{"compound": "4H-SiC", "space_group": "P63mc", "system": "vacancy of Si next to interstitial O, 4H polytype, charge -1, spin 1/2, on the hexagonal site of Si, about Cs symmetry", "method": "PBEsol on HSE06 geometries", "total spin population on the C atoms [electrons]": 0.85, "total spin population on the O atoms [electrons]": 0.05, "total spin population on the Si atoms [electrons]": 0.10}